## gas-phase negative ion formation via e⁻ + SnHI2 → SnHI + I⁻
PBE0-D3(BJ)//ωB97X-D3(BJ) results
remark: not checked against measurements
thermochemical threshold at 0 K: -1.47 eV

## gas-phase dissociative ionization e⁻ + Rh(MeCp)(C2H4)2 → Rh(MeCp)(C2H4)⁺ + C2H4 + 2 e⁻
r2SCAN-D4//ωB97X-D3(BJ) results
remark: not checked against measurements
thermochemical threshold at 0 K: 8.22 eV

## electron-attachment-induced fragmentation of vapor-phase ZrF4 into ZrF3⁻ and neutral F
CCSD(T)//ωB97X-D3(BJ) results
remark: not checked against measurements
thermochemical threshold at 0 K: 5.63 eV

## electron-induced heterolytic cleavage MnOCl2 → MnOCl⁺ + Cl⁻ with isomerization of the cation in the gas phase
CCSD(T)//ωB97X-D3(BJ) results
remark: not checked against measurements; some of this molecule's thresholds have a large triples correction; spin-contaminated; a ground state's spin is unsure
thermochemical threshold at 0 K: 9.39 eV

## gas-phase dissociative electron attachment e⁻ + ZnMe(StBu) → ZnMe + StBu⁻
B2GP-PLYP-D3(BJ)//ωB97X-D3(BJ) results
remark: not checked against measurements
thermochemical threshold at 0 K: 1.50 eV

## gas-phase dissociative electron attachment e⁻ + CMe2 → CMe + CH3⁻
ωB97M-V//ωB97X-D3(BJ) results
remark: not checked against measurements; a ground state's spin is unsure
thermochemical threshold at 0 K: 3.52 eV

## gas-phase ion-pair process e⁻ + Sb(SH)2 → Sb(SH)⁺ + SH⁻ + e⁻
ωB97M-V//ωB97X-D3(BJ) results
remark: not checked against measurements
thermochemical threshold at 0 K: 8.04 eV

## reaction CHCl2Br(g) + e⁻ → CHClBr⁺(g) + Cl(g) + 2e⁻
B2GP-PLYP-D3(BJ)//ωB97X-D3(BJ) results
remark: this method's mean absolute error is over its lab check's limit
thermochemical threshold at 0 K: 11.21 eV

## the gas-phase dissociative electron attachment e⁻ + La(OH)3 → La(OH)2⁻ + OH
PBE0-D3(BJ)//ωB97X-D3(BJ) results
remark: not checked against measurements
thermochemical threshold at 0 K: 4.49 eV

## gas-phase reaction e + ClO2 → ClO + O⁺ + 2e
ωB97M-V//ωB97X-D3(BJ) results
remark: not checked against measurements
thermochemical threshold at 0 K: 16.21 eV

## gas-phase dissociative ionization e⁻ + SiCl3(Me-amd) → SiCl2(Me-amd)⁺ + Cl + 2 e⁻, Me-amd: N,N'-dimethylacetamidinato
ωB97M-V//ωB97X-D3(BJ) results
remark: not checked against measurements
thermochemical threshold at 0 K: 9.45 eV

## the gas-phase ion-pair formation e⁻ + V(OH)2 → V(OH)⁺ + OH⁻ + e⁻
PBE0-D3(BJ)//ωB97X-D3(BJ) results
remark: not checked against measurements
thermochemical threshold at 0 K: 10.30 eV

## the gas-phase dissociative electron attachment e⁻ + TaClBr → TaBr + Cl⁻
PBE0-D3(BJ)//ωB97X-D3(BJ) results
remark: not checked against measurements; includes a large, rough spin-orbit shift; a ground state's spin is unsure
thermochemical threshold at 0 K: 1.79 eV

## the gas-phase dissociative electron attachment e⁻ + NbO2Cl → NbOCl + O⁻
r2SCAN-D4//ωB97X-D3(BJ) results
remark: not checked against measurements
thermochemical threshold at 0 K: 5.34 eV

## electron-attachment-induced fragmentation of vapor-phase ReOCl3 into ReOCl2⁻ and neutral Cl
CCSD(T)//ωB97X-D3(BJ) results
remark: not checked against measurements; some of this molecule's thresholds have a large triples correction
thermochemical threshold at 0 K: 0.95 eV

## gas-phase dissociative electron attachment e⁻ + W(tBu)Cl5 → WCl5⁻ + tBu
r2SCAN-D4//ωB97X-D3(BJ) results
remark: not checked against measurements
thermochemical threshold at 0 K: -2.60 eV

## the gas-phase dissociative electron attachment e⁻ + B(CF3) → B⁻ + CF3
B2GP-PLYP-D3(BJ)//ωB97X-D3(BJ) results
remark: not checked against measurements
thermochemical threshold at 0 K: 3.00 eV

## dissociative electron ionisation of an isolated ScH2(OH) molecule into ScH2⁺, neutral OH and 2 outgoing electrons
PBE0-D3(BJ)//ωB97X-D3(BJ) results
remark: not checked against measurements; a ground state's spin is unsure
thermochemical threshold at 0 K: 12.17 eV

## gas-phase dissociative electron attachment e⁻ + ZnMe(CH2tBu) → Zn(CH2tBu)⁻ + CH3
ωB97M-V//ωB97X-D3(BJ) results
remark: not checked against measurements
thermochemical threshold at 0 K: 2.29 eV

## gas-phase reaction e + MoO2H2 → MoO2H + H⁺ + 2e
PBE0-D3(BJ)//ωB97X-D3(BJ) results
remark: not checked against measurements
thermochemical threshold at 0 K: 16.53 eV

## reaction GaHI(g) + e⁻ → GaH⁺(g) + I(g) + 2e⁻
PBE0-D3(BJ)//ωB97X-D3(BJ) results
remark: not checked against measurements
thermochemical threshold at 0 K: 10.22 eV

## gas-phase dissociative ionization e⁻ + HfI(NMe2)3 → Hf(NMe2)3 + I⁺ + 2 e⁻
ωB97M-V//ωB97X-D3(BJ) results
remark: not checked against measurements; includes a large, rough spin-orbit shift
thermochemical threshold at 0 K: 14.58 eV

## gas-phase dissociative electron attachment e⁻ + iPr → CH3CH + CH3⁻, parent molecule: isopropyl radical
r2SCAN-D4//ωB97X-D3(BJ) results
remark: not checked against measurements; a ground state's spin is unsure
thermochemical threshold at 0 K: 4.06 eV

## the gas-phase dissociative electron attachment e⁻ + PH(SiH3) → PH + SiH3⁻
r2SCAN-D4//ωB97X-D3(BJ) results
remark: not checked against measurements
thermochemical threshold at 0 K: 1.47 eV

## the gas-phase ion-pair formation e⁻ + GaH2(NH2) → GaH2⁺ + NH2⁻ + e⁻
r2SCAN-D4//ωB97X-D3(BJ) results
remark: not checked against measurements
thermochemical threshold at 0 K: 10.43 eV

## electron-attachment-induced fragmentation of vapor-phase SiBr2I2 into SiBr2I⁻ and neutral I
r2SCAN-D4//ωB97X-D3(BJ) results
remark: not checked against measurements
thermochemical threshold at 0 K: -0.19 eV

## gas-phase ion-pair formation e⁻ + SnCpMe3 → SnCpMe2⁺ + CH3⁻ + e⁻
ωB97M-V//ωB97X-D3(BJ) results
remark: not checked against measurements
thermochemical threshold at 0 K: 8.78 eV

## gas-phase reaction e + RuO2I → RuO2 + I⁺ + 2e
PBE0-D3(BJ)//ωB97X-D3(BJ) results
remark: not checked against measurements; includes a large, rough spin-orbit shift
thermochemical threshold at 0 K: 12.72 eV

## gas-phase reaction e + YFCl2 → YFCl + Cl⁺ + 2e
B2GP-PLYP-D3(BJ)//ωB97X-D3(BJ) results
remark: not checked against measurements
thermochemical threshold at 0 K: 18.12 eV

## the gas-phase ion-pair formation e⁻ + InCl2(NH2) → InCl(NH2)⁺ + Cl⁻ + e⁻
r2SCAN-D4//ωB97X-D3(BJ) results
remark: not checked against measurements
thermochemical threshold at 0 K: 7.74 eV

## gas-phase dissociative ionization e⁻ + SiMe3(SH) → SiMe3 + SH⁺ + 2 e⁻
B2GP-PLYP-D3(BJ)//ωB97X-D3(BJ) results
remark: not checked against measurements
thermochemical threshold at 0 K: 14.27 eV

## the gas-phase dissociative electron attachment e⁻ + HNsBu2 → CH3CHNHCH(CH3)CH2CH3 + C2H5⁻, parent molecule: di-sec-butylamine
B2GP-PLYP-D3(BJ)//ωB97X-D3(BJ) results
remark: not checked against measurements
thermochemical threshold at 0 K: 3.57 eV